Computed values

Crystal; Symmetry; Theory; Remark; Result
In0.3125Ga0.6875As/Al0.625Ga0.375As0.5625Sb0.4375 on In0.375Al0.625As(001); -; HSE06 with spin–orbit coupling; -; "electron barrier from the first layer into the second 0.916 eV; hole barrier from the first layer into the second -0.112 eV; calculated first layer's gap 0.719 eV; calculated second layer's gap 1.52 eV"
cubic BaMoO₃(100) deposited on cubic RbF(100); -; r2SCAN+rVV10; -; "shortest distance across 2.17 Å; interface dipole 2.40 eV"
Cmcm InPO4(011) on 4H SiC(11-20); -; r2SCAN+rVV10; -; "work of separation 1.83 J/m²; shortest distance across 1.68 Å; interface dipole 0.974 eV"
hexagonal GaN(101̄0) covered by trigonal Sc₂C(011̄1); -; r2SCAN+rVV10 with HSE06 band edges; this method failed a lab check: a barrier's change between two metals on one substrate; "electron barrier 0.710 eV; hole barrier 2.49 eV"
cubic PaIr₃(100) deposited on cubic BaZrO₃(100); -; r2SCAN+rVV10; this method failed a lab check: work of separation; work of separation 2.54 J/m²
trigonal NiTe₂(0001) deposited on tetragonal SnO₂(110), fit 3; -; r2SCAN+rVV10; -; "shortest distance across 2.16 Å; interface dipole -1.25 eV"
tetragonal HfH₂(101) deposited on cubic ZnS(100); -; r2SCAN+rVV10; -; "shortest distance across 2.26 Å; interface dipole -2.80 eV"
Fe5Co4Al; P4/nmm; r²SCAN; -; volume 11.5 Å³ per atom
cubic VH₂(111) deposited on cubic BaTe(100); -; r2SCAN+rVV10; -; "shortest distance across 2.77 Å; interface dipole 1.13 eV"
C₄₉-TiSi₂ contact on CdTe(001); -; r²SCAN; -; interface energy 0.652 J/m²
Fm-3m Al(100) on F-43m GaP(100), fit 3; -; r2SCAN+rVV10; -; "shortest distance across 2.49 Å; interface dipole -1.38 eV"
P6/mmm BaAg5(10-10) on Fm-3m ZrN(100); -; r2SCAN+rVV10; -; "work of separation 1.47 J/m²; shortest distance across 2.37 Å; contact potential 2.02 eV"
cubic MgSe₂(100) covered by cubic NaCl(100); -; r2SCAN+rVV10 with HSE06 band edges; -; "valence offset (film less substrate) -2.48 eV; conduction offset (film less substrate) 1.54 eV"
cubic BeS(110) covered by cubic ZnS(110); -; r2SCAN+rVV10 with HSE06 band edges; -; "valence offset (film less substrate) 0.125 eV; conduction offset (film less substrate) -0.549 eV"
MoTi₃N(2 1 0) surface; Pm3̄m, No. 221; r²SCAN; -; surface energy 2.45 J/m²
SiC(111)B [F4̄3m] covered by cubic ZnGa₂O₄(111), fit 3; -; r2SCAN+rVV10 with HSE06 band edges; -; "valence offset (film less substrate) -3.80 eV; conduction offset (film less substrate) -1.60 eV"